Dissolved Nb in W2C (P-31m) (rich limits set by the pure elements or spontaneous vacancies, ignoring other compounds) was studied in PBEsol on r²SCAN geometries (remark: the same calculation in r2SCAN missed its lab check), where its Q (V_W mechanism, equilibrium, W-rich, from the most stable site) equals 4.98 eV and its equilibrium activation energy for diffusion by the W vacancy mechanism, relative to its most stable site (C-rich limit) equals 4.88 eV.